Computed values

Calculations on TlGaO2 in Ima2 with HSE06 yield a computed energy band gap of 3.26 eV.

With r2SCAN+rVV10, we obtain for MnAl2Te4 in I-4 a total magnetic moment per atom of 0.00 Bohr magnetons per atom.

Calculations on hafnon (hafnium orthosilicate) with DD-RSH-CAM with spin-orbit coupling yield a computed E_g^dir − E_g (DD-RSH-CAM) of 0.39 eV.

With HSE06, we obtain for BaAlGeH in Cc a total magnetic moment per atom of 0.00 Bohr magnetons per atom.

Calculations on Ra3PbO5 in P4/ncc with r²SCAN (remark: the crystal is unstable) yield an energy required to liberate one O2 molecule of 2.68 eV per molecule.

With PBE, we obtain for Hf4V2O11 in C2/m an E_f of -3.03 eV per atom.

With r²SCAN, we obtain for BeSiBN3 in Cc a volume of 7.5 A^3/atom.

In the lab, CrF2 (P21/c) shows a cohesive energy of 4.75 eV per atom (heats of formation). In the lab, CrF2 (monoclinic, P21/c) shows a density of 3.79 g/cm³. With r²SCAN, we obtain for CrF2 (chromium difluoride) in I4/mmm a density ρ of 0.64 g/cm3, an energy above the lowest-energy combination of other phases of 242 meV/atom and an atomization energy per atom of 4.27 eV per atom.